Computed values

MACE-MPA-0 (machine-learned potential) predicts that MgLa2Y (P4mm) (+0.8% (001) biaxial strain) has a volume per atom of 33 A^3/atom.
PET-OMat-S (machine-learned potential) predicts that ordered In0.25Al0.5Ga0.25P0.25Sb0.75 (Cm) has a longitudinal wave velocity of the polycrystalline aggregate of 4.352 km s⁻¹, a speed of sound (shear waves, polycrystal) of 2.453 km s⁻¹ and a Debye temperature from elastic constants of 264.3 K.
r²SCAN predicts that ordered AuGa0.5Al0.5Se2 (I-42m) has an E_form of -0.4 eV atom⁻¹.
PBEsol gives ordered Mg0.4Hg0.6Te (I-4m2) an isotropic shear modulus μ (Hill approximation) of 12.81 GPa, a Hill Young's modulus E_H of 34.65 GPa, a stiffness matrix element C11 of 61.94 GPa, a stiffness matrix element C12 of 23.36 GPa and a stiffness matrix element C13 of 33.75 GPa.
PBEsol+DMFT gives LiCo2Si (Fm-3m) a largest long-lived d-shell local moment in the paramagnetic state of 0.113 μB, a max. d-shell μ_inst of 1.333 μB and a quasi-particle mass in units of the bare band mass of 1.384.
LDA predicts that Pb3SiO8 (Cmmm) has a volume per atom of 12 A^3/atom.
PBEsol gives Li6OSI2 (Fm-3m) a calculated lowest direct bandgap of 3.449 eV.
PBEsol predicts that Gd3GaC (Pm-3m) has a volume per atom of 23 A^3/atom.